Ba3PtAu2 (Cmmm) was studied in r2SCAN meta-GGA, where its CIELAB lightness equals 66, its CIELAB a* (+ red, − green) equals -7, its b* equals -4 and its C* value in CIELAB color space equals 8.

Within r2SCAN meta-GGA, Y4RhSeS2 (P2/m) is found to have a CIELAB lightness of 66, a CIELAB a* (+ red, − green) of -8, a b* of -1 and a C* value in CIELAB color space of 8.

Within r2SCAN meta-GGA, Ti2NbC2 (C2/c) is found to have a CIELAB lightness of 74, a CIELAB a* (+ red, − green) of 2, a b* of 4 and a C* value in CIELAB color space of 5.

Y6Ge2SiTe3 (C2/m, No. 12) was studied in r2SCAN+rVV10, where its CIELAB lightness equals 66, its CIELAB a* (+ red, − green) equals 2, its b* equals 3 and its C* value in CIELAB color space equals 4.

MgPt (Pm-3m, No. 221) was studied in r2SCAN meta-GGA, where its CIELAB lightness equals 85, its CIELAB a* (+ red, − green) equals -1, its b* equals 1 and its C* value in CIELAB color space equals 1.

Zr5Ru6Sb (Immm, No. 71) was studied in r2SCAN meta-GGA, where its CIELAB lightness equals 76, its CIELAB a* (+ red, − green) equals 0.00, its b* equals 0.00 and its C* value in CIELAB color space equals 0.00.

Within r2SCAN meta-GGA, SrTl (Pm-3m, No. 221) is found to have a CIELAB lightness of 80, a CIELAB a* (+ red, − green) of 17, a b* of -1 and a C* value in CIELAB color space of 17.

NdRhIn (P-62m, No. 189) was studied in r2SCAN meta-GGA, where its CIELAB lightness equals 77, its CIELAB a* (+ red, − green) equals -2, its b* equals -5 and its C* value in CIELAB color space equals 5.

LaNiSi2 (Cmmm, No. 65) was studied in r2SCAN meta-GGA, where its CIELAB lightness equals 78, its CIELAB a* (+ red, − green) equals -1, its b* equals 7 and its C* value in CIELAB color space equals 7.

Within r2SCAN meta-GGA, RhInGa (Pnma, No. 62) is found to have a CIELAB lightness of 75, a CIELAB a* (+ red, − green) of 0.00, a b* of 1 and a C* value in CIELAB color space of 1.

Within r2SCAN meta-GGA, MgPtCuAu (Pmmm, No. 47) is found to have a CIELAB lightness of 84, a CIELAB a* (+ red, − green) of -2, a b* of 7 and a C* value in CIELAB color space of 7.

Within r2SCAN+rVV10, SnTe (tin(II) telluride) (P63/mmc, No. 194) is found to have a CIELAB lightness of 84, a CIELAB a* (+ red, − green) of -2, a b* of -1 and a C* value in CIELAB color space of 2.

Within r2SCAN meta-GGA, Ta6Mo2Rh (C2/m) is found to have a CIELAB lightness of 83, a CIELAB a* (+ red, − green) of 0.00, a b* of 3 and a C* value in CIELAB color space of 3.

Within r2SCAN meta-GGA, SrAg2GaSn (I4mm, No. 107) is found to have a CIELAB lightness of 78, a CIELAB a* (+ red, − green) of 4, a b* of 4 and a C* value in CIELAB color space of 5.

Within r2SCAN meta-GGA, Nb2Ge (I4/mcm) is found to have a CIELAB lightness of 79, a CIELAB a* (+ red, − green) of 2, a b* of 2 and a C* value in CIELAB color space of 3.

Zr2AgGa2 (P4/mbm, No. 127) was studied in r2SCAN meta-GGA, where its CIELAB lightness equals 76, its CIELAB a* (+ red, − green) equals 2, its b* equals 0.00 and its C* value in CIELAB color space equals 2.

Within r2SCAN meta-GGA, Hf6Al2N (Fm-3m) is found to have a CIELAB lightness of 74, a CIELAB a* (+ red, − green) of 7, a b* of -3 and a C* value in CIELAB color space of 8.

KMo3S3 (P63/m) was studied in r2SCAN+rVV10, where its CIELAB lightness equals 67, its CIELAB a* (+ red, − green) equals 0.00, its b* equals -9 and its C* value in CIELAB color space equals 9.

Within r2SCAN meta-GGA, cubic Laves phase ZrCo2 is found to have a CIELAB lightness of 81, a CIELAB a* (+ red, − green) of 1, a b* of -1 and a C* value in CIELAB color space of 2.

Rh2ZrSn (Pmmn, No. 59) was studied in r2SCAN meta-GGA, where its CIELAB lightness equals 76, its CIELAB a* (+ red, − green) equals -2, its b* equals -1 and its C* value in CIELAB color space equals 2.

BaMg4Pd2 (P42/mnm, No. 136) was studied in r2SCAN meta-GGA, where its CIELAB lightness equals 83, its CIELAB a* (+ red, − green) equals 3, its b* equals 3 and its C* value in CIELAB color space equals 5.

Within r2SCAN meta-GGA, Ni4ZnIn (C2/m) is found to have a CIELAB lightness of 76, a CIELAB a* (+ red, − green) of 2, a b* of 6 and a C* value in CIELAB color space of 7.

Within r2SCAN meta-GGA, Sc4ZrAl5 (P4/mmm, No. 123) is found to have a CIELAB lightness of 82, a CIELAB a* (+ red, − green) of -1, a b* of 4 and a C* value in CIELAB color space of 4.

Mg2HfZr (P21/m, No. 11) was studied in r2SCAN meta-GGA, where its CIELAB lightness equals 84, its CIELAB a* (+ red, − green) equals -3, its b* equals 2 and its C* value in CIELAB color space equals 4.

Y2PtGa10 (I4/mmm, No. 139) was studied in r2SCAN meta-GGA, where its CIELAB lightness equals 83, its CIELAB a* (+ red, − green) equals -1, its b* equals 1 and its C* value in CIELAB color space equals 1.

ScZrCd6 (P-6m2, No. 187) was studied in r2SCAN meta-GGA, where its CIELAB lightness equals 76, its CIELAB a* (+ red, − green) equals 3, its b* equals 1 and its C* value in CIELAB color space equals 3.

Within r2SCAN meta-GGA, Mo2PtC (P-3m1, No. 164) is found to have a CIELAB lightness of 80, a CIELAB a* (+ red, − green) of 6, a b* of 8 and a C* value in CIELAB color space of 10.

Cu3GaS4 (I-42m) was studied in r2SCAN meta-GGA, where its CIELAB lightness equals 30, its CIELAB a* (+ red, − green) equals 16, its b* equals -9 and its C* value in CIELAB color space equals 19.

Within r2SCAN meta-GGA, YPtSi (I41md, No. 109) is found to have a CIELAB lightness of 78, a CIELAB a* (+ red, − green) of -2, a b* of 17 and a C* value in CIELAB color space of 17.

Within r2SCAN meta-GGA, Ca5Au6 (Immm) is found to have a CIELAB lightness of 71, a CIELAB a* (+ red, − green) of 7, a b* of -3 and a C* value in CIELAB color space of 8.

MnCoRuGe (F-43m, No. 216) was studied in r2SCAN meta-GGA, where its CIELAB lightness equals 77, its CIELAB a* (+ red, − green) equals 1, its b* equals -1 and its C* value in CIELAB color space equals 1.

HfRuSn (P-62m) was studied in r2SCAN meta-GGA, where its CIELAB lightness equals 77, its CIELAB a* (+ red, − green) equals -2, its b* equals 1 and its C* value in CIELAB color space equals 3.